Q: What does PBE give for RuPdGe2 (Pmn21)?
A: The volume is 15.6 Å³ per atom.

Q: What does SevenNet-0+D3(BJ) (machine-learned potential) give for Sb4SeTe5 (P1, triclinic) (remark: without LO-TO splitting)?
A: The top optical phonon is 169 cm⁻¹.

Task: estimate the PBEsol result for ZrGeO4 (P-4m2, tetragonal) (at 3 GPa).
Answer: change in volume -1.721 %

Task: estimate the PBEsol result for LaHg2 (P6/mmm).
Answer: density of states within about 0.2 eV of the Fermi level 0.660 states/eV per atom, Drude plasma energy (mean over directions) 5.053 eV, Drude plasma energy (in the basal plane) 4.293 eV, Drude plasma energy (along c) 6.304 eV, resistivity times mean free path, ρλ (mean over directions) 12.14 10⁻¹⁶ Ω m² and resistivity times mean free path, ρλ (in the basal plane) 17.15 10⁻¹⁶ Ω m²

Task: estimate the GLLB-SC result for double perovskite Sr2AlSbO6.
Answer: mean electron mass 0.37 electron masses

Task: estimate the PET-OMat-S (machine-learned potential) result for siderite (FeCO3) (R-3c) (-3% uniaxial strain along [1-100]).
Answer: energy relative to the unstrained cell 4.581 meV/atom and uniaxial stress, positive in tension -4.650 GPa

Q: What does rev-vdW-DF2 give for Ge2BiAsTe5 (P3m1) (P3m1 order with 10% unlike pairs)?
A: The volume is 29.1 Å³ per atom.

Task: estimate the HSE06@PBE result for Ba2SiGeF12 (C2/m).
Answer: calculated band gap 8.53 eV

Q: What does PBEsol give for fcc PtH?
A: The density is 18.28 g/cm³, the mean distance to the nearest neighbour is 2.073 Å, the lattice constant a is 4.146 Å and the mean distance from the Pt site to its 6 nearest neighbours is 2.073 Å.

Task: estimate the LDA result for WSi2 (Fm-3m).
Answer: energy of formation 0.48 eV per atom
When WSi2 (I4/mmm) is measured, the formation enthalpy is -91.8 kJ/mol, or -0.317 eV/atom.

Q: What does PET-OMat-S (machine-learned potential) give for W3Nb4 (R-3m, rhombohedral) (remark: without LO-TO splitting)?
A: The top optical phonon is 216 cm⁻¹.

Q: What does PBEsol give for NaLaSn2O6 (P4/mmm, tetragonal)?
A: The mean electron mass is 0.22 electron masses.